Calculated properties

Q: What does DFT-r2SCAN give for Ca7Sb3N2 in I4/mmm?
A: The width of the hyperbolic range of photon energy is 0.00 eV, the chroma C* is 11, the lightness L* is 54, the redness a* is -2, the yellowness b* is -11 and the least plasma energy over polarisations is 1.41 eV.

Task: estimate the r2SCAN+rVV10 result for orthorhombic Ca6Zn2In in #71.
Answer: width of the hyperbolic range of photon energy 0.00 eV, chroma C* 5, lightness L* 83, redness a* 0.00, yellowness b* 5 and least plasma energy over polarisations 2.02 eV